With rev-vdW-DF2, we obtain for the band of the O-H stretch of hydrogen-bonded OH bonded to Si (one mode per cell) at the reacting site before the step Hf-O-H* + Zr(NMe2)4 → Hf-O-Zr(NMe2)3* + HNMe2 (earlier: HfCl4 binds at O-H and loses Cl as HCl, then H2O replaces the grafted group's Cl with OH, releasing HCl (three times)) on α-cristobalite SiO$_{2}$(101) surface with 4.9 single silanol groups per nm² (cell area 1.6 nm²) a mean bond distance of the stretching bonds of 0.994 Å.

With rev-vdW-DF2, we obtain for the band of the C-H stretch of CH2 bonded to two Mo and N (the higher in wavenumber of 2 such; one mode per cell) at the reacting site after the step NMe2* → MeN=CH2* + H* (earlier: NMe2 is adsorbed alone) on clean (110) surface of molybdenum (cell area 1.1 nm²) (remark: the product may have lower forms) a mean bond distance of the stretching bonds of 1.109 Å.

Calculations on the band of the N-C stretch of CH3 bonded to N (one mode per cell) at the reacting site after the step NMe2* → NMe* + CH3* (earlier: NMe2 is adsorbed alone) on clean (0001) surface of ruthenium (cell area 1.0 nm²) with rev-vdW-DF2 (remark: the product may have lower forms) yield a mean bond distance of the stretching bonds of 1.460 Å.

With r2SCAN+rVV10, we obtain for the band of the antisymmetric Ge-H stretch of GeH3 bonded to Sn (2 modes per cell) at the reacting site after the step Ge2H6(g) → GeH3* + GeH3* (at the two atoms of one dimer (bare Si and bare Sn)) on otherwise H-covered Si(001)-2×1 (2.4 nm² cell) (remark: the product may have lower forms) a mean bond distance of the stretching bonds of 1.529 Å and a k$_{∥}$ (Cartesian, interatomic, along the bond) of 15.8 eV/Å².

With r2SCAN+rVV10, we obtain for the band of the Hf-O stretch of OH bonded to two Hf (one mode per cell) at the reacting site after the step O-MoF5* + H2O → O-MoF4(OH)* + HF (earlier: MoF6 binds at O-H and loses F as HF) on hydroxylated monoclinic HfO$_{2}$($\bar{1}$11) slab carrying 2.3 bridging and 2.3 terminal OH groups per square nanometer (cell area 1.3 nm²) (remark: other bonds also changed, which the equation doesn't show; the product may have lower forms) a mean bond distance of the stretching bonds of 2.099 Å and a k$_{∥}$ (Cartesian, interatomic, along the bond) of 8.5 eV/Å².

With rev-vdW-DF2, we obtain for the band of the O-H stretch of hydrogen-bonded OH bonded to Ga and In (the higher in wavenumber of 2 such; one mode per cell) at the reacting site after the step O-H* + MoO2Cl2 → O-MoO2Cl* + HCl on a-InGaZnO$_{4}$ terminated by OH at an areal density of 6.9 nm⁻² (cell area 1.2 nm²) (remark: one small patch, and a learned potential made the glass; the product may have lower forms) a mean bond distance of the stretching bonds of 0.994 Å.

With PBEsol, we obtain for the band of the Ir-H stretch of IrH bonded to 9 Ir and Si (one mode per cell) at the reacting site after the step SiH2Cl* → SiH2* + Cl* (earlier: SiH2Cl2 dissociates at its bond to Cl) on clean (111) surface of iridium (cell area 1.0 nm²) (remark: one H had left the Si atom beforehand, which the equation doesn't show; the product may have lower forms) a mean bond distance of the stretching bonds of 1.610 Å.

With rev-vdW-DF2, we obtain for the band of the antisymmetric C-H stretch of CH3 bonded to N (the higher in wavenumber of 2 such; 2 modes per cell) at the reacting site before the step N-Hf(NH2)(NMe2)2* + NH3 → N-Hf(NH2)2(NMe2)* + HNMe2 (earlier: Hf(NMe2)4 binds at N-H and loses NMe2 as HNMe2, then NH3 replaces the grafted group's NMe2 with NH2, releasing HNMe2) on β-Si3N4(0001) with 6.0 NH2 and 6.0 NH per nm² (1.5 nm² cell) a mean bond distance of the stretching bonds of 1.103 Å.

With r2SCAN+rVV10, we obtain for the band of the O-H stretch of OH bonded to two Al (mixed with the O-H stretch of weakly hydrogen-bonded OH bonded to two Al; one mode per cell) at the reacting site before the step O-H* + (O)2MoF4* → (O)3MoF3* + HF (earlier: MoF6 binds at O-H and loses F as HF, then the grafted group loses F as HF to another O-H) on hydroxylated α-Al$_{2}$O$_{3}$(0001) surface with 15.3 bridging OH groups per nm² (cell area 1.4 nm²) a mean bond distance of the stretching bonds of 0.962 Å and a k$_{∥}$ (Cartesian, interatomic, along the bond) of 49.0 eV/Å².

With PBEsol, we obtain for the band of the antisymmetric Rh-C stretch of C bonded to O and three Rh (mixed with the skeletal bend at C bonded to O and three Rh; one mode per cell) at the reacting site after the step Ni(CO)4 → Ni(CO)3* + CO* on bare Rh(111) (1.0 nm² cell) (remark: the product may have lower forms) a mean bond distance of the stretching bonds of 2.054 Å.